First-principles data

r²SCAN run on ZnGaInO4 [P2/m], vacancy-magnesium pair (V_{In}–Mg_{Zn}), alloy in an ordered configuration (remark: the host may rearrange around Mg_Zn–v_In(0); Mg_Zn–v_In can rearrange into a lower defect; the host may rearrange around v_In(0)) finished: pair binding energy ((Mg_{Zn}-V_{In})^0 formed from Mg_{Zn}^0 + V_{In}^0, energy cost of separating the pair) = -0.25 eV
r²SCAN run on MgH4C4O6 (111) surface [C2/c], top layer half a plane of H, then O finished: filled surface-state position with respect to the VB maximum = 0.55 eV, isotropic surface stress f (tensile positive) = -0.1 N/m